Computed values

At the harmonic transition-state theory on rev-vdW-DF2 level, the reaction (Cp)* → cyclo[CCHCHCHCH]* + H* on Al/Ni-terminated NiAl(110) precovered with 12.8 Al per nm² (0.94 nm² cell) (remark: this method missed its lab check on clean surfaces' barriers; the surface itself rearranges) shows a log10 k_fwd (s⁻¹) at 200 °C of -2.5, a log10 k_fwd (s⁻¹) at 300 °C of 0.1 and a log10 k_fwd (s⁻¹) at 400 °C of 2.0.
According to harmonic transition-state theory on RPBE//rev-vdW-DF2, the reaction cyclo[CH2CH2CH2CH2CH2CH2]* → cyclo[CH2CH2CH2CH2CH2CH]* + H* on W(110) (remark: the reactant is unbound in this method, so this means little) has a log10 k_fwd (s⁻¹) at 200 °C of 3.9, a log10 k_fwd (s⁻¹) at 300 °C of 5.4 and a log10 k_fwd (s⁻¹) at 400 °C of 6.5.
At the harmonic transition-state theory on RPBE//rev-vdW-DF2 level, BC* dissociation into B* and C* on Ru(0001) shows a log10 k_fwd (s⁻¹) at 200 °C of 3.3, a log10 k_fwd (s⁻¹) at 300 °C of 5.0, a log10 k_fwd (s⁻¹) at 400 °C of 6.2 and a log10 of the reverse rate coefficient in s⁻¹ per surface site at 300 °C, for unit coverages of the reacting species of 4.1.
At the harmonic transition-state theory on rev-vdW-DF2 level, CH₃N(CH₃)CHO* → CH₃N(CH)CH₃* + O* on Cu(111) (remark: this method missed its lab check on barriers) shows a log10 k_fwd (s⁻¹) at 200 °C of -5.9, a log10 k_fwd (s⁻¹) at 300 °C of -2.7, a log10 k_fwd (s⁻¹) at 400 °C of -0.5, a log10 of the reverse rate coefficient in s⁻¹ per surface site at 300 °C, for unit coverages of the reacting species of 9.0 and a log10 of the fraction of gas-phase collisions with the surface that lead to reaction at 300 °C of -14.2.
According to harmonic transition-state theory on optB88-vdW//rev-vdW-DF2, Ti(CH₂)* → Ti* + CH₂* on the Al-terminated (110) surface of Al₃Ti (remark: the same calculation in rev-vdW-DF2 missed its lab check on barriers; the program warned about an electronic state) has a log10 k_fwd (s⁻¹) at 200 °C of 5.7, a log10 k_fwd (s⁻¹) at 300 °C of 7.0, a log10 k_fwd (s⁻¹) at 400 °C of 7.9 and a log10 of the reverse rate coefficient in s⁻¹ per surface site at 300 °C, for unit coverages of the reacting species of 11.5.
According to harmonic transition-state theory on rev-vdW-DF2, Al(CH₃)Cl₂* → Al(CH₃)Cl* + Cl* on Mo(111) (remark: this method missed its lab check on barriers) has a log10 k_fwd (s⁻¹) at 200 °C of 9.5, a log10 k_fwd (s⁻¹) at 300 °C of 10.0, a log10 k_fwd (s⁻¹) at 400 °C of 10.3, a log10 of the reverse rate coefficient in s⁻¹ per surface site at 300 °C, for unit coverages of the reacting species of 8.3 and a log10 of the fraction of gas-phase collisions with the surface that lead to reaction at 300 °C of 0.0.
According to harmonic transition-state theory on RPBE//rev-vdW-DF2, the surface reaction Ir(CH₃)(CO)₃* + H* ⟶ Ir(CO)₃* + CH₄* on the Al/Ir-terminated IrAl(110) slab has a log10 of the forward reaction rate per site in s⁻¹ at unit coverages and 200 °C of 2.0, a log10 of the forward reaction rate per site in s⁻¹ at unit coverages and 300 °C of 3.9, a log10 of the forward reaction rate per site in s⁻¹ at unit coverages and 400 °C of 5.3 and a log10 of the reverse rate coefficient in s⁻¹ per surface site at 300 °C, for unit coverages of the reacting species of -1.6.
At the harmonic transition-state theory on RPBE//rev-vdW-DF2 level, the elementary step SiICH₂CHCH₂* + * → CH₂CHCH₂* + SiI* on Si-terminated CoSi₂(111) shows a log10 k_fwd (s⁻¹) at 200 °C of 1.1, a log10 k_fwd (s⁻¹) at 300 °C of 3.2, a log10 k_fwd (s⁻¹) at 400 °C of 4.7 and a log10 of the reverse rate coefficient in s⁻¹ per surface site at 300 °C, for unit coverages of the reacting species of 1.2.
At the harmonic transition-state theory on RPBE//rev-vdW-DF2 level, the reaction MoI4* + H* → MoI3* + HI* on Si-terminated Mo5Si3(110) (remark: only an estimate, as no saddle converged) shows a log10 of the forward reaction rate per site in s⁻¹ at unit coverages and 200 °C of -4.3, a log10 of the forward reaction rate per site in s⁻¹ at unit coverages and 300 °C of -1.3, a log10 of the forward reaction rate per site in s⁻¹ at unit coverages and 400 °C of 0.8 and a log10 of the reverse rate coefficient in s⁻¹ per surface site at 300 °C, for unit coverages of the reacting species of -2.8.
According to harmonic transition-state theory on RPBE//rev-vdW-DF2, the reaction cyclo[CH2CH2CH2CH2CH2CH2CH2CH2]* → cyclo[CH2CH2CH2CH2CH2CH2CH2CH]* + H* on Rh(111) (remark: the reactant is unbound in this method, so this means little) has a log10 k_fwd (s⁻¹) at 200 °C of 4.7, a log10 k_fwd (s⁻¹) at 300 °C of 6.1 and a log10 k_fwd (s⁻¹) at 400 °C of 7.2.
According to harmonic transition-state theory on optB88-vdW//rev-vdW-DF2, the surface dissociation step HCN* + * → CN* + H* on Al/Sc-terminated Al₃Sc(111) (remark: the same calculation in rev-vdW-DF2 missed its lab check on barriers) has a log10 k_fwd (s⁻¹) at 200 °C of 2.7, a log10 k_fwd (s⁻¹) at 300 °C of 4.6, a log10 k_fwd (s⁻¹) at 400 °C of 5.9 and a log10 of the fraction of gas-phase collisions with the surface that lead to reaction at 300 °C of 0.0.
According to harmonic transition-state theory on r²SCAN+rVV10//rev-vdW-DF2, the dissociation of adsorbed SiClF₂ into adsorbed SiClF and adsorbed F on the Ru/Si-terminated (110) surface of CsCl-type RuSi (remark: the same calculation in rev-vdW-DF2 missed its lab check on barriers) has a log10 k_fwd (s⁻¹) at 200 °C of -1.4, a log10 k_fwd (s⁻¹) at 300 °C of 1.1, a log10 k_fwd (s⁻¹) at 400 °C of 2.8 and a log10 of the reverse rate coefficient in s⁻¹ per surface site at 300 °C, for unit coverages of the reacting species of 8.9.